DFT results

r2SCAN meta-GGA gives monoclinic Mo8Ni3N12 (#12) an E_form of -0.41 eV/atom.
r2SCAN+rVV10 predicts that monoclinic TaGa2Cu2Se5 (#8) has an E_form of -0.54 eV/atom.
r2SCAN+rVV10 predicts that rhombohedral InNaSe2 (#166) has an E_form of -1.01 eV/atom.
r2SCAN+rVV10 predicts that monoclinic Pt3GeSe5 (#8) has an E_form of -0.47 eV/atom.
r2SCAN meta-GGA gives SrY3HfN5 (P21/m) an E_form of -1.80 eV/atom.
r2SCAN+rVV10 gives orthorhombic Rh2Nb3As2 (#62) an E_form of -0.63 eV/atom.
r2SCAN meta-GGA predicts that rhombohedral Al2CoMn (#166) has an E_form of -0.16 eV/atom.
r2SCAN+rVV10 predicts that cubic Sn7GaTl (#215) has an E_form of 0.10 eV/atom.